non-crystalline In–Ga–Zn oxide with [In]:[Ga]:[Zn] = 1:3:6, Zn atom (bonded to 4 O at 1.90 to 2.10 Å), defect-free, quenched sample 8 by HSE06 on r²SCAN geometries (remark: such values missed their lab check; a learned potential made the glass) → ⁶⁷Zn quadrupole coupling C_Q (eQV_zz/h) -20.8 MHz
amorphous gallium zinc oxide with an atomic Ga:Zn ratio of 1:5, Zn atom (bonded to 4 O; 3.03 Å from the defect) at interstitial H (charge -1; as H on metal; nearest metals Zn at 1.5 Å, Zn at 2.0 Å, Zn at 2.7 Å, Zn at 2.8 Å and Zn at 3.0 Å) by LAK on r²SCAN geometries (remark: such values missed their lab check; a learned potential made the glass; usually not the lowest form at this charge) → ⁶⁷Zn quadrupole coupling C_Q (eQV_zz/h) 27.5 MHz
amorphous In-Zn oxide (In:Zn = 1:2), Zn atom (bonded to 4 O; 2.75 Å from the defect) at interstitial H (charge -1; as a hydroxyl; nearest metals Zn at 2.4 Å, Zn at 2.4 Å, In at 2.6 Å, In at 2.7 Å and Zn at 2.7 Å) by LAK on r²SCAN geometries (remark: such values missed their lab check; a learned potential made the glass; it may ionize in a larger cell; metals trap two of the electrons, and in HSE06 such forms are almost never as stable as charge +1; includes a lasting rearrangement of the glass) → ⁶⁷Zn quadrupole coupling C_Q (eQV_zz/h) -21.3 MHz
non-crystalline In–Ga–Zn oxide with [In]:[Ga]:[Zn] = 2:1:3, Zn atom (bonded to 3 O and 1 H; to 4 O without the defect; 1.73 Å from the defect) at an O vacancy holding one H (charge -1; as H on metal; the missing O was bonded to 1 Ga and 3 Zn; nearest metals Ga at 1.8 Å, Zn at 1.9 Å, Zn at 2.5 Å, Zn at 2.9 Å and Zn at 3.3 Å) by HSE06 on r²SCAN geometries (remark: such values missed their lab check; a learned potential made the glass; it may ionize in a larger cell; metals trap two of the electrons, and in HSE06 such forms are almost never as stable as charge +1; the sign means little, as η is near 1) → ⁶⁷Zn quadrupole coupling C_Q (eQV_zz/h) -15.5 MHz
amorphous In-Ga-Zn oxide (In:Ga:Zn = 1:4:1), Zn atom (bonded to 5 O; 2.80 Å from the defect) at interstitial H (charge -1; as H on metal; nearest metals Ga at 1.6 Å, Ga at 1.8 Å, Zn at 2.8 Å, Ga at 3.1 Å and In at 3.2 Å) by HSE06 on r²SCAN geometries (remark: such values missed their lab check; a learned potential made the glass; usually not the lowest form at this charge) → ⁶⁷Zn quadrupole coupling C_Q (eQV_zz/h) 14.8 MHz
amorphous In-Zn oxide (In:Zn = 1:3), Zn atom (bonded to 4 O at 1.92 to 1.99 Å) (the lower in coupling of 2 such), defect-free, quenched sample 6 by HSE06 on r²SCAN geometries (remark: such values missed their lab check; a learned potential made the glass; the sign means little, as η is near 1) → ⁶⁷Zn quadrupole coupling C_Q (eQV_zz/h) 9.3 MHz
amorphous indium zinc oxide with an atomic In:Zn ratio of 1:5, Zn atom (bonded to 5 O; 3.67 Å from the defect) at an O vacancy (charge +2; the missing O was bonded to 1 In and 3 Zn; nearest metals Zn at 2.4 Å, Zn at 2.5 Å, Zn at 2.7 Å, Zn at 3.1 Å and In at 3.1 Å) by r2SCAN (remark: such values missed their lab check; a learned potential made the glass; includes a lasting rearrangement of the glass) → ⁶⁷Zn quadrupole coupling C_Q (eQV_zz/h) -19.6 MHz, EFG tensor asymmetry 0.68
amorphous indium zinc oxide with an atomic In:Zn ratio of 2:1, Zn atom (bonded to 4 O at 1.93 to 2.02 Å), defect-free, quenched sample 8 by HSE06 on r²SCAN geometries (remark: such values missed their lab check; a learned potential made the glass) → ⁶⁷Zn quadrupole coupling C_Q (eQV_zz/h) 15.5 MHz